- V_O defect in the interface region of a-ZrO2 on a-Al2O3, a-ZrO2 side of interface 1, d = 5.4 Å: HISS (remark: one site in one model; a metastable level in HSE06; the glass itself may hold the carrier; a lower structure may be missing; the same calculation in HSE06 missed its lab check) transition level above valence band of amorphous ZrO2 (+2/+1) 4.86 eV